Calculated properties

When an O vacancy with added H and OH near the interface of SiO2 on the polar faces of 4H-SiC (0.7 Å into the amorphous SiO2 from interface 2, the C face, (000-1), of 4H-SiC against SiO2) is calculated with r²SCAN (remark: one site in one model; its depth differs with its charge; this method missed its lab check), the equilibrium C-H bond length, charge state 0 is 1.098 Å, the C-H stretch harmonic vibrational frequency in the 0 charge state is 3025 cm⁻¹, the anharmonic carbon-hydrogen stretching wavenumber, charge 0 is 2909 cm⁻¹, the harmonic C-D stretch wavenumber at charge state 0 is 2221 cm⁻¹ and the C-D stretch frequency including anharmonicity, defect charge 0 is 2158 cm⁻¹.